Simulation summary

Fm-3m Al(100) on I4/mmm Ba2SnO4(001) by r²SCAN+rVV10 => shortest distance across 1.80 Å, interface dipole 2.93 eV
Ni₃P(110) (I4̄) on top of Y₆WO₁₂(101̄1) (R3̄) by r²SCAN+rVV10 => shortest distance across 1.90 Å, interface dipole 1.01 eV
Er(101̄0) (P6₃/mmc) on top of Ba₂ZrS₄(001) (I4/mmm), fit 2 by r²SCAN+rVV10 => shortest distance across 2.62 Å, interface dipole 1.30 eV
Au(111) (Fm3̄m) on top of Bi₂Te₂S(0001) (R3̄m) by r²SCAN+rVV10 => shortest distance across 2.83 Å, interface dipole 0.877 eV
RuAl(110) (Pm3̄m) on top of CaTiO₃(100) (Pnma) by r²SCAN+rVV10 => shortest distance across 1.83 Å, interface dipole 0.717 eV
Ag(111) (Fm3̄m) on top of CaMg₂As₂(0001) (P3̄m1), fit 2 by r²SCAN+rVV10 => shortest distance across 2.70 Å, interface dipole 1.35 eV
Fddd TiSi2(111) on P21/m In6S7(001) by r²SCAN+rVV10 => shortest distance across 2.19 Å, interface dipole -0.394 eV
Mg(0001) (P6₃/mmc) on top of NaErS₂(101̄4) (R3̄m) by r²SCAN+rVV10 => shortest distance across 2.61 Å, interface dipole 0.672 eV